Computed values

Task: estimate the optB86b-vdW on r2SCAN geometries result for dissolved Hf in ZrSi2 (zirconium disilicide) (Cmcm) (chemical potentials bounded by the elemental phases or spontaneous vacancy formation, competing compounds not considered) (remark: the same calculation in r2SCAN missed its lab check).
Answer: activation energy for Zr-vacancy-mediated diffusion at equilibrium under Zr-rich conditions, referenced to the most stable site 8.73 eV and equilibrium activation energy Q for diffusion via Zr vacancies in the Si-rich limit, measured from its lowest-energy site 6.66 eV

Task: estimate the PBEsol on r2SCAN geometries result for dissolved Na in ZrB2 (P6/mmm) (rich limits set by the pure elements or spontaneous vacancies, ignoring other compounds) (remark: the same calculation in r2SCAN missed its lab check; may not be converged with the cell's size; this route is in doubt).
Answer: activation energy for Zr-vacancy-mediated diffusion at equilibrium under Zr-rich conditions, referenced to the most stable site 11.22 eV and equilibrium activation energy Q for diffusion via Zr vacancies in the B-rich limit, measured from its lowest-energy site 7.97 eV